DFT results

When the reaction N-H* + Ge(NMe2)4 → N-Ge(NMe2)3* + HNMe2 (first ligand exchange) on β-Si3N4(0001) with 6.0 NH2 and 6.0 NH per nm² (1.50 nm² cell) is calculated with r²SCAN+rVV10, the slab HOMO energy vs. vacuum after reaction (any gas-phase product removed) is -4.47 eV, the slab ε_LUMO referenced to the vacuum level (after the step, any evolved gas removed) is -0.66 eV and the μ_after − μ_before for the surface in this step (per cell, outward component, without any gaseous product) is -0.19 e Å.
When the reaction SiCl3* → SiCl2* + Cl* (decomposition of an adsorbed fragment; the group's Cl moves to a surface Si atom that is two bonds from its site, and its Si atom bonds to a surface Si atom that is bonded to its site) at two neighbouring rebonded atoms at a step's foot (Si-SiCl3 and Si-Cl) on 2×1-reconstructed Si(001) with rebonded SB steps and no spectator adsorbates (4.73 nm² slab cell) is calculated with transition-state theory on r²SCAN+rVV10 (remark: this method missed its lab check on barriers; a bare dimer is flat rather than buckled in some state; its electronic state is in doubt; the steps were kept buckled, though a level form with spins is lower in some methods), the log10 of k in 1/s for the activated step at a temperature of 400 °C is 7.0, the log10 of k in 1/s for the activated step at a temperature of 600 °C is 8.4, the log10 of k in 1/s for the activated step at a temperature of 800 °C is 9.3 and the log10 of k in 1/s for the activated step at a temperature of 1000 °C is 9.9.
When the reaction Zr(OCH3)3* + F* + Si(CH3)3(OCH3)(g) → Zr(OCH3)4* + SiF(CH3)3(g) at a top Zr atom (originally bonded to 6 F; already out on the surface, 6.4 Å from its lattice site) on ZrO2(-111) (monoclinic, fluorinated surface, 18.0 F/nm²) (surface: rebuilt, cell area: 1.33 nm²) is calculated with ωB97M-V//r²SCAN+rVV10 (remark: not checked against measurements; includes a rearrangement of the surface; the surface has many rebuilt forms, and lower ones may exist; the surface is metastable, as it has a lower form), the reaction energy of the ligand uptake step is -0.27 eV.
When an O atom (bonded to 2 Al at 1.81 to 1.92 Å and 2 Zn at 1.98 to 2.17 Å; 3.4 Å from the defect's centre; at the interface) at N on O's site with added H (charge 0; 1.7 Å into the amorphous InGaZn4O7 from the interface) in a stack of amorphous Al2O3/amorphous InGaZn4O7 heterostructure is calculated with PBEsol ΔSCF on HSE06 geometries (remark: atoms' shifts narrowly missed their lab check; one small model of the interface), the core-level O 1s binding-energy shift (relative to the mean line inside the atom's own layer without the defect) is 0.01 eV, the initial-state part of the O 1s shift (relative to the mean line inside the atom's own layer without the defect) is 0.60 eV and the final-state (screening) part of the O 1s shift (relative to the mean line inside the atom's own layer without the defect) is -0.59 eV.